| Formula | Case | Theory | Remark | Core-level Mo 3d5/2 binding energy (from the Fermi level, calibrated to one measured line) [eV] | Core-level Mo 3d5/2 binding-energy shift (relative to the substrate's own line) [eV] | Initial-state part of the Mo 3d5/2 shift (relative to the substrate's own line) [eV] | Final-state (screening) part of the Mo 3d5/2 shift (relative to the substrate's own line) [eV] |
|---|---|---|---|---|---|---|---|
| bare Mo(110) | surface Mo atom (bonded to 10 Mo, and to C and S of the adsorbate; 0.2 Å above the adsorbate-free surface's top heavy atom) beside reacted thiophene (rearranged), coverage 0.89 per nm² | r²SCAN ΔSCF on r²SCAN+rVV10 geometries | its lab check passed, but had no case like this; other products may be lower | 227.79 | -0.11 | -0.01 | -0.10 |